Computed values

a learned potential, on slabs that it relaxed and DFT didn't run on F24In3Li3Rh4 (#148) finished: Wulff-averaged surface energy from slabs optimized by a machine learning interatomic potential without DFT relaxation = 0.51 J/m^2, Wulff area fraction of the main facet family from slabs relaxed with a machine-learning potential but not with DFT = 58 %, flatness of the Wulff polyhedron based on surface slabs relaxed only with a machine-learned force field = 2.9, equilibrium crystal shape (ECS) elongation from MLFF-relaxed slabs without DFT relaxation = 1, Wulff shape sphericity (MLIP-relaxed slabs, no DFT relaxation) = 0.73
a learned potential, on slabs that it relaxed and DFT didn't run on RbCuGaSb2O8 (P42/m) finished: Wulff-averaged surface energy from slabs optimized by a machine learning interatomic potential without DFT relaxation = 0.60 J/m^2, Wulff area fraction of the main facet family from slabs relaxed with a machine-learning potential but not with DFT = 80 %, flatness of the Wulff polyhedron based on surface slabs relaxed only with a machine-learned force field = 1, equilibrium crystal shape (ECS) elongation from MLFF-relaxed slabs without DFT relaxation = 2.84, Wulff shape sphericity (MLIP-relaxed slabs, no DFT relaxation) = 0.77
a learned potential, on slabs that it relaxed and DFT didn't run on FSSr (#64) finished: Wulff-averaged surface energy from slabs optimized by a machine learning interatomic potential without DFT relaxation = 0.65 J/m^2, Wulff area fraction of the main facet family from slabs relaxed with a machine-learning potential but not with DFT = 56 %, flatness of the Wulff polyhedron based on surface slabs relaxed only with a machine-learned force field = 1.06, equilibrium crystal shape (ECS) elongation from MLFF-relaxed slabs without DFT relaxation = 1, Wulff shape sphericity (MLIP-relaxed slabs, no DFT relaxation) = 0.94
a learned potential, on slabs that it relaxed and DFT didn't run on K2TeSe3 (P213) finished: Wulff-averaged surface energy from slabs optimized by a machine learning interatomic potential without DFT relaxation = 0.23 J/m^2, Wulff area fraction of the main facet family from slabs relaxed with a machine-learning potential but not with DFT = 82 %, flatness of the Wulff polyhedron based on surface slabs relaxed only with a machine-learned force field = 1, equilibrium crystal shape (ECS) elongation from MLFF-relaxed slabs without DFT relaxation = 1, Wulff shape sphericity (MLIP-relaxed slabs, no DFT relaxation) = 0.93
a learned potential, on slabs that it relaxed and DFT didn't run on IrO6Sr3 (#148) finished: Wulff-averaged surface energy from slabs optimized by a machine learning interatomic potential without DFT relaxation = 0.99 J/m^2, Wulff area fraction of the main facet family from slabs relaxed with a machine-learning potential but not with DFT = 47 %, flatness of the Wulff polyhedron based on surface slabs relaxed only with a machine-learned force field = 1, equilibrium crystal shape (ECS) elongation from MLFF-relaxed slabs without DFT relaxation = 1.02, Wulff shape sphericity (MLIP-relaxed slabs, no DFT relaxation) = 0.94
a learned potential, on slabs that it relaxed and DFT didn't run on Bi5Gd3O12 (#217) finished: Wulff-averaged surface energy from slabs optimized by a machine learning interatomic potential without DFT relaxation = 0.96 J/m^2, Wulff area fraction of the main facet family from slabs relaxed with a machine-learning potential but not with DFT = 78 %, flatness of the Wulff polyhedron based on surface slabs relaxed only with a machine-learned force field = 1, equilibrium crystal shape (ECS) elongation from MLFF-relaxed slabs without DFT relaxation = 1, Wulff shape sphericity (MLIP-relaxed slabs, no DFT relaxation) = 0.98
a learned potential, on slabs that it relaxed and DFT didn't run on Al8DyLi4 (#139), face: (0 0 1) finished: Wulff-averaged surface energy from slabs optimized by a machine learning interatomic potential without DFT relaxation = 1.04 J/m^2, Wulff area fraction of the main facet family from slabs relaxed with a machine-learning potential but not with DFT = 27 %, flatness of the Wulff polyhedron based on surface slabs relaxed only with a machine-learned force field = 1.14, equilibrium crystal shape (ECS) elongation from MLFF-relaxed slabs without DFT relaxation = 1, Wulff shape sphericity (MLIP-relaxed slabs, no DFT relaxation) = 0.98, proportion of the equilibrium habit covered by {001} faces, based on MLP-relaxed slabs without DFT re-relaxation = 2 %
a learned potential, on slabs that it relaxed and DFT didn't run on In2GaO4(OH) (Pmn21) finished: Wulff-averaged surface energy from slabs optimized by a machine learning interatomic potential without DFT relaxation = 1.01 J/m^2, Wulff area fraction of the main facet family from slabs relaxed with a machine-learning potential but not with DFT = 51 %, flatness of the Wulff polyhedron based on surface slabs relaxed only with a machine-learned force field = 2.13, equilibrium crystal shape (ECS) elongation from MLFF-relaxed slabs without DFT relaxation = 1.08, Wulff shape sphericity (MLIP-relaxed slabs, no DFT relaxation) = 0.81